DFT results

ZrCuSi2 (P4/nmm) by r2SCAN -> reflectance at 450 nm 50 %, reflectance at 550 nm 52 %, reflectance at 633 nm 54 %, reflectance at 650 nm 55 %
Bi<sub>12</sub>Pd<sub>4</sub>Sr (Im-3) by r2SCAN+rVV10 -> reflectance at 450 nm 59 %, reflectance at 550 nm 62 %, reflectance at 633 nm 66 %, reflectance at 650 nm 66 %
β-dysprosium by r2SCAN -> reflectance at 450 nm 49 %, reflectance at 550 nm 46 %, reflectance at 633 nm 44 %, reflectance at 650 nm 44 %
GaPdYb (Pnma) by r2SCAN -> reflectance at 450 nm 52 %, reflectance at 550 nm 58 %, reflectance at 633 nm 60 %, reflectance at 650 nm 62 %
TaPt5Cu2 (I4/mmm) by r2SCAN -> reflectance at 450 nm 61 %, reflectance at 550 nm 58 %, reflectance at 633 nm 59 %, reflectance at 650 nm 59 %
TiLuSi (P4/nmm) by r2SCAN -> reflectance at 450 nm 52 %, reflectance at 550 nm 49 %, reflectance at 633 nm 46 %, reflectance at 650 nm 44 %
NbHfC<sub>2</sub> (P4/mmm) by r2SCAN -> reflectance at 450 nm 39 %, reflectance at 550 nm 33 %, reflectance at 633 nm 30 %, reflectance at 650 nm 31 %
La2Ir2Te (P63/mmc) by r2SCAN+rVV10 -> reflectance at 450 nm 50 %, reflectance at 550 nm 46 %, reflectance at 633 nm 48 %, reflectance at 650 nm 47 %
CaPt3Ga2 (P6/mmm) by r2SCAN -> reflectance at 450 nm 68 %, reflectance at 550 nm 62 %, reflectance at 633 nm 64 %, reflectance at 650 nm 65 %
NiLaAs<sub>2</sub> (Cmcm) by r2SCAN -> reflectance at 450 nm 45 %, reflectance at 550 nm 49 %, reflectance at 633 nm 51 %, reflectance at 650 nm 51 %
BaNi2P2 (I4/mmm) by r2SCAN -> reflectance at 450 nm 31 %, reflectance at 550 nm 28 %, reflectance at 633 nm 38 %, reflectance at 650 nm 41 %
Ti2Rh5Ir (Pbam) by r2SCAN -> reflectance at 450 nm 71 %, reflectance at 550 nm 65 %, reflectance at 633 nm 65 %, reflectance at 650 nm 65 %
Sc3AgGa5 (P-62m) by r2SCAN -> reflectance at 450 nm 57 %, reflectance at 550 nm 55 %, reflectance at 633 nm 57 %, reflectance at 650 nm 57 %
In<sub>3</sub>MgCa<sub>4</sub> (R-3m) by r2SCAN -> reflectance at 450 nm 62 %, reflectance at 550 nm 58 %, reflectance at 633 nm 53 %, reflectance at 650 nm 55 %
Sr7Al10 (R-3m) by r2SCAN -> reflectance at 450 nm 51 %, reflectance at 550 nm 54 %, reflectance at 633 nm 55 %, reflectance at 650 nm 54 %
La5Ni2Al3 (Cmcm) by r2SCAN -> reflectance at 450 nm 55 %, reflectance at 550 nm 60 %, reflectance at 633 nm 57 %, reflectance at 650 nm 57 %